Computed values

r²SCAN gives B2 ScMg [Pm-3m] an electron-phonon coupling constant λ of 0.317 and an electrons' mean free path at 300 K of 5.372 nm. r²SCAN predicts that TaZn2 [Fd-3m] has an electron-phonon coupling constant λ of 0.269 and an electrons' mean free path at 300 K of 8.128 nm. r²SCAN gives fluorite-type VH$_{2}$ an electron-phonon coupling constant λ of 0.354 and an electrons' mean free path at 300 K of 5.068 nm. PBEsol gives ScRu [Pm-3m] (on the lattice of TiRu) an electron-phonon coupling constant λ of 0.341 and an electrons' mean free path at 300 K of 13.71 nm. PBEsol gives bcc Rb (at 4.5 GPa) an electron-phonon coupling constant λ of 0.096 and an electrons' mean free path at 300 K of 31.10 nm. PBEsol predicts that cubic Laves phase LuAl$_{2}$ has an electron-phonon coupling constant λ of 0.380 and an electrons' mean free path at 300 K of 6.680 nm. PBEsol predicts that C15 LaRh2 [Fd-3m] has an electron-phonon coupling constant λ of 0.299 and an electrons' mean free path at 300 K of 6.750 nm. PBEsol gives C54 TiSi$_{2}$ an electron-phonon coupling constant λ of 0.272 and an electrons' mean free path at 300 K of 12.39 nm. PBEsol predicts that RuCu2Al [F-43m] (on the lattice of NiCu2Al) has an electron-phonon coupling constant λ of 0.149 and an electrons' mean free path at 300 K of 18.61 nm. r²SCAN predicts that L12 ScPd$_{3}$ has an electron-phonon coupling constant λ of 0.256 and an electrons' mean free path at 300 K of 15.23 nm. r²SCAN predicts that C15 HfZn$_{2}$ has an electron-phonon coupling constant λ of 0.712 and an electrons' mean free path at 300 K of 2.129 nm. PBEsol gives fluorite-type AuIn$_{2}$ (uniaxial strain ∥ [110]: -1%) an electron-phonon coupling constant λ of 0.384 and an electrons' mean free path at 300 K of 15.67 nm.